Computed values

Task: estimate the B2GP-PLYP-D3(BJ)//ωB97X-D3(BJ) result for gaseous IrOBr (name: bromooxoiridium) (remark: not checked against measurements; this method's vertical and adiabatic electronic energies are in an impossible order, so at least one is poor).
Answer: vertical ionization potential 9.76 eV